Calculated properties

Within r2SCAN, monoclinic ScHOSe (P2₁/m) is found to have a mean bond length between the Sc site and its 3 nearest neighbours of 2.202 angstrom.

Within r2SCAN+D3(BJ), monoclinic Sc₂LaF₃At₆ (Cm) is found to have a mean bond length between the Sc site and its 3 nearest neighbours of 2.286 angstrom.